Compound	Case	Functional	Remark	Energy relative to AbA BcB stacking under an applied field of -2 V/nm [meV per unit cell]	Energy relative to AbA BcB stacking under an applied field of -1 V/nm [meV per unit cell]	Energy relative to AbA BcB stacking under an applied field of -0.4 V/nm [meV per unit cell]	Energy relative to AbA BcB stacking under an applied field of 0 V/nm [meV per unit cell]	Energy relative to AbA BcB stacking under an applied field of 0.4 V/nm [meV per unit cell]	Energy relative to AbA BcB stacking under an applied field of 1 V/nm [meV per unit cell]
a parallel bilayer of H-MoTe2 midway between AbA BcB and AbA CaC stacking	sites lettered from the bottom, anions in capitals, in an applied vertical field D/ε0, positive upward, atoms held fixed	r²SCAN+rVV10	not checked against measurements	18.99	18.70	18.52	18.40	18.27	18.08